hybrid DFT (HSE06) gives NiGaCrO$_4$ (Imma) a theoretical band gap E$_g$ of 3.9 eV.
r2SCAN+rVV10 gives V2CTe2 (R-3m) an average interband dielectric loss factor ε″ over the 800–2500 nm band of 25.
DFT (r2SCAN) predicts that Mg$_4$VPd$_{15}$ (P4/mmm) has a cell volume per atom of 15 Å³/atom.
r2SCAN+rVV10 predicts that Fr$_2$AmCl$_8$ (C2/m) has a CB effective mass m$_e$* at 17° from the a* direction of 10 m_0.
DFT (r2SCAN) gives NbV$_2$W (Fm$\bar{3}$m) (remark: metallic, and in good metals electrons carry most of the heat) a B/G ratio of 6.78, a longitudinal wave velocity of 4.99 km s⁻¹, a transverse speed of sound of 1.75 km s⁻¹, a mean acoustic wave velocity of 1.99 km s⁻¹, a Θ$_D$ of 240 K and a theoretical minimum κ$_L$ of 0.78 W m-1 K-1.
r2SCAN+U+rVV10 predicts that rhombohedral CrCl3 (R-3) has a J$_s$ of 0.39 T. In experiments on CrCl3 (R-3), the saturation magnetisation is 0.39 T (BiI3 type).
DFT (r2SCAN) predicts that La$_3$TaPd$_{12}$ (P4/mmm) has an E$_{form}$ of -0.7 eV atom⁻¹.
GW (G₀W₀@HSE06) predicts that SrRuO$_3$ (Cm) has a theoretical minimum direct energy gap of 1.26 eV, a spectral weight of the quasiparticle peak at the VBM of 0.72 and a spectral weight of the quasiparticle peak at the CBM of 0.71.